MgIrBr6 (111) surface in C2 / r2SCAN / surface energy γ: 0.14 J m⁻²
W3NiB3 (131) surface in Cmcm, spin polarization neglected / r2SCAN / surface energy γ: 3.28 J m⁻²
Mg2IrCu3 (02-21) surface in R-3m / r2SCAN / surface energy γ: 1.58 J m⁻²
RbK2Ag3As2 (0001) surface in R-3m / r2SCAN+rVV10 (remark: may be polar) / surface energy γ: 0.53 J m⁻²
Hg2Cd2ZnTe5 in C2, (10-1) surface / r2SCAN+rVV10 / surface energy γ: 0.37 J m⁻²
ZrNi4Zn (331) surface in F-43m, spin polarization neglected / r2SCAN / surface energy γ: 2.32 J m⁻²
BaLa4Ti4O15 in P3c1, (11-20) surface / r2SCAN / surface energy γ: 1.23 J m⁻²
SrCrO4 (001) surface in P21/c, spin polarization neglected / r2SCAN / surface energy γ: 0.38 J m⁻²
Fe13Rh3 (001) surface in P4/mmm / r2SCAN / surface energy γ: 2.57 J m⁻²
SnGeTe3 (0001) surface in P-31m / r2SCAN+rVV10 / surface energy γ: 0.17 J m⁻²
Ga2GeTe in P-4m2, (101) surface / r2SCAN+rVV10 (remark: may be polar) / surface energy γ: 0.83 J m⁻²
Cr3Si-type Zr3Hg (110) surface / r2SCAN / surface energy γ: 1.98 J m⁻²
Hf2Te3 in R-3, (0001) surface / r2SCAN / surface energy γ: 0.59 J m⁻²
BiNiTe (010) surface in Pmn21, spin polarization neglected / PBEsol / surface energy γ: 0.43 J m⁻²
NpPd3 in Pm-3m, (111) surface / r2SCAN / surface energy γ: 1.41 J m⁻²
α-Fe2O3 in R-3c, (10-17) surface / r2SCAN+U / surface energy γ: 1.51 J m⁻² [experiment: Fe2O3 (haematite, R-3c): mean surface energy = 1.357 J/m² (surface free energy in vacuo)]